amorphous InGaZnO4 (cooled at 270 K/ps), O atom (bonded to 2 In and 2 Zn; 3.71 Å from the defect) at an O vacancy holding one H (charge -1; as H on metal; the missing O was bonded to 1 In, 1 Ga and 1 Zn; nearest metals Zn at 1.6 Å, In at 2.0 Å, Ga at 2.5 Å, Zn at 3.1 Å and Zn at 3.5 Å); DFT (r2SCAN) (remark: not checked against measurements; a learned potential made the glass; it may ionize in a larger cell; metals trap two of the electrons, and in HSE06 such forms are almost never as stable as charge +1; includes a lasting rearrangement of the glass; without the cell's charged background, about 0.2 eV higher per unit of positive charge; with the core hole its sign may differ); initial-state O 1s binding-energy shift (relative to its element's mean in the defect-free film): 0.51 eV; initial-state O 1s binding-energy shift (relative to the same atom without the defect): 0.00 eV